Calculated properties

Within DFT (r2SCAN), Ca₄Bi₂O₉ (space group P-3c1, trigonal) is found to have a ν of the strongest IR band of 417 cm-1, an integrated molar absorption coefficient of the strongest IR band of 1970 km/mol, a total IR intensity of 9641 km/mol and a highest polar longitudinal optical phonon frequency of 611 cm-1. KCoO₂ (space group I-42d, tetragonal) was studied in r²SCAN+U and HSE06, where its ν of the strongest IR band equals 619 cm-1, its integrated molar absorption coefficient of the strongest IR band equals 1513 km/mol, its total IR intensity equals 3944 km/mol and its highest polar longitudinal optical phonon frequency equals 753 cm-1. AgBi(SeO4)2 (space group I-4) was studied in DFT (r2SCAN), where its ν of the strongest IR band equals 796 cm-1, its integrated molar absorption coefficient of the strongest IR band equals 2050 km/mol, its total IR intensity equals 8632 km/mol and its highest polar longitudinal optical phonon frequency equals 880 cm-1. Bi₃GaS₆ (space group Cmc2₁, orthorhombic) was studied in r²SCAN+rVV10 and r²SCAN, where its ν of the strongest IR band equals 175 cm-1, its integrated molar absorption coefficient of the strongest IR band equals 1291 km/mol, its total IR intensity equals 8104 km/mol and its highest polar longitudinal optical phonon frequency equals 373 cm-1. Within r²SCAN+rVV10 and r²SCAN, stibioclaudetite (SbAsO₃) is found to have a ν of the strongest IR band of 611 cm-1, an integrated molar absorption coefficient of the strongest IR band of 916 km/mol, a total IR intensity of 3993 km/mol and a highest polar longitudinal optical phonon frequency of 811 cm-1. PbFeO(BO3) (space group Pnma) was studied in r²SCAN+U and HSE06, where its ν of the strongest IR band equals 1210 cm-1, its integrated molar absorption coefficient of the strongest IR band equals 1900 km/mol, its total IR intensity equals 7372 km/mol and its highest polar longitudinal optical phonon frequency equals 1310 cm-1. cinnabar-type HgSe was studied in r²SCAN+rVV10 and r²SCAN, where its ν of the strongest IR band equals 71 cm-1, its integrated molar absorption coefficient of the strongest IR band equals 63.1 km/mol, its total IR intensity equals 274 km/mol and its highest polar longitudinal optical phonon frequency equals 231 cm-1. Measurements on HgSe (zinc blende, F-43m) find a zone-centre LO phonon of 174 cm⁻¹ (298 K, resonance Raman scattering). Within r²SCAN and HSE06, Nd₄FeOS₆ (space group P6₃mc, hexagonal) is found to have a ν of the strongest IR band of 177 cm-1, an integrated molar absorption coefficient of the strongest IR band of 1569 km/mol, a total IR intensity of 7465 km/mol and a highest polar longitudinal optical phonon frequency of 451 cm-1. KTlO (space group C2/m, monoclinic) was studied in DFT (r2SCAN), where its ν of the strongest IR band equals 222 cm-1, its integrated molar absorption coefficient of the strongest IR band equals 525 km/mol, its total IR intensity equals 1222 km/mol and its highest polar longitudinal optical phonon frequency equals 446 cm-1. Ba₃IrO₆ (space group C2/m, monoclinic) was studied in PBEsol+U, where its ν of the strongest IR band equals 527 cm-1, its integrated molar absorption coefficient of the strongest IR band equals 2309 km/mol, its total IR intensity equals 10459 km/mol and its highest polar longitudinal optical phonon frequency equals 656 cm-1. NaLiSi₂O₅·2H₂O (space group C2/c, monoclinic) was studied in DFT (r2SCAN), where its ν of the strongest IR band equals 3612 cm-1, its integrated molar absorption coefficient of the strongest IR band equals 1575 km/mol, its total IR intensity equals 10107 km/mol and its highest polar longitudinal optical phonon frequency equals 3644 cm-1. Within DFT (r2SCAN), Mg₄CdS₅ (space group I-4m2, tetragonal) is found to have a ν of the strongest IR band of 333 cm-1, an integrated molar absorption coefficient of the strongest IR band of 1183 km/mol, a total IR intensity of 3598 km/mol and a highest polar longitudinal optical phonon frequency of 422 cm-1. Ni₂Sc₂O₇ (space group Fd-3m, cubic) was studied in r²SCAN+U, where its ν of the strongest IR band equals 672 cm-1, its integrated molar absorption coefficient of the strongest IR band equals 3819 km/mol, its total IR intensity equals 8462 km/mol and its highest polar longitudinal optical phonon frequency equals 725 cm-1. Within DFT (r2SCAN), arsenopyrite-type FeAsTe is found to have a ν of the strongest IR band of 283 cm-1, an integrated molar absorption coefficient of the strongest IR band of 707 km/mol, a total IR intensity of 2196 km/mol and a highest polar longitudinal optical phonon frequency of 353 cm-1. orthorhombic NdGaO₃ was studied in DFT (r2SCAN), where its ν of the strongest IR band equals 281 cm-1, its integrated molar absorption coefficient of the strongest IR band equals 489 km/mol, its total IR intensity equals 4169 km/mol and its highest polar longitudinal optical phonon frequency equals 649 cm-1. Within r²SCAN+rVV10 and r²SCAN, Ba₂SrCaSb₂O (space group Immm, orthorhombic) is found to have a ν of the strongest IR band of 307 cm-1, an integrated molar absorption coefficient of the strongest IR band of 774 km/mol, a total IR intensity of 3157 km/mol and a highest polar longitudinal optical phonon frequency of 345 cm-1. MgCd₄O₅ (space group I4/mmm, tetragonal) was studied in DFT (r2SCAN), where its ν of the strongest IR band equals 311 cm-1, its integrated molar absorption coefficient of the strongest IR band equals 2248 km/mol, its total IR intensity equals 6321 km/mol and its highest polar longitudinal optical phonon frequency equals 613 cm-1. Sr₄Se₃S (space group P4/mmm, tetragonal) was studied in r²SCAN+rVV10 and r²SCAN, where its ν of the strongest IR band equals 150 cm-1, its integrated molar absorption coefficient of the strongest IR band equals 881 km/mol, its total IR intensity equals 1874 km/mol and its highest polar longitudinal optical phonon frequency equals 259 cm-1. Within r²SCAN and PBEsol+U, Ag₂Cu₂O₃ (space group I4₁/amd, tetragonal) is found to have a ν of the strongest IR band of 481 cm-1, an integrated molar absorption coefficient of the strongest IR band of 593 km/mol, a total IR intensity of 2172 km/mol and a highest polar longitudinal optical phonon frequency of 652 cm-1. KSb₄F₁₃ (space group I-4, tetragonal) was studied in DFT (r2SCAN), where its ν of the strongest IR band equals 458 cm-1, its integrated molar absorption coefficient of the strongest IR band equals 1324 km/mol, its total IR intensity equals 5113 km/mol and its highest polar longitudinal optical phonon frequency equals 583 cm-1. Within r²SCAN+U and HSE06, RbAg₂FeV₂O₈ (space group P-3, trigonal) is found to have a ν of the strongest IR band of 729 cm-1, an integrated molar absorption coefficient of the strongest IR band of 6853 km/mol, a total IR intensity of 13589 km/mol and a highest polar longitudinal optical phonon frequency of 968 cm-1. K2LiAlP2 (space group Ibam) was studied in DFT (r2SCAN), where its ν of the strongest IR band equals 325 cm-1, its integrated molar absorption coefficient of the strongest IR band equals 1001 km/mol, its total IR intensity equals 2270 km/mol and its highest polar longitudinal optical phonon frequency equals 435 cm-1. CsAuSe (space group Cmcm, orthorhombic) was studied in r²SCAN+rVV10 and r²SCAN, where its ν of the strongest IR band equals 225 cm-1, its integrated molar absorption coefficient of the strongest IR band equals 49.6 km/mol, its total IR intensity equals 139 km/mol and its highest polar longitudinal optical phonon frequency equals 240 cm-1. CdI2-type PtO₂ was studied in r²SCAN+rVV10 and r²SCAN, where its ν of the strongest IR band equals 562 cm-1, its integrated molar absorption coefficient of the strongest IR band equals 1467 km/mol, its total IR intensity equals 1500 km/mol and its highest polar longitudinal optical phonon frequency equals 651 cm-1.